Simulation summary

SbAs3Te6 in P21/m, (20-5) surface by r²SCAN+rVV10 -> surface energy 0.2 J/m2
angelellite (Fe4O3(AsO4)2) in P-1 by r²SCANh -> formation energy -1.6 eV/atom
Sn₄FeMn in I422, No. 97 by DFT-r2SCAN -> magnetic moment 0.0 μB/atom
Sr₃Li₄P₄ in Immm, No. 71 by LAK -> volume 20 Å³/atom